{"compound": "Ba2Bi3Pd", "space_group": "Pmm2", "method": "r²SCAN+rVV10", "elastic constant (C44) [GPa]": 1.9, "elastic constant (C55) [GPa]": 12.4, "elastic constant (C66) [GPa]": 18.0}
{"compound": "ScMgPd2", "space_group": "P4/mmm", "method": "r2SCAN", "elastic constant (C11) [GPa]": 141, "elastic constant (C12) [GPa]": 96.5, "elastic constant (C13) [GPa]": 91.3, "elastic constant (C33) [GPa]": 141, "elastic constant (C44) [GPa]": 46.1, "elastic constant (C66) [GPa]": 60.1}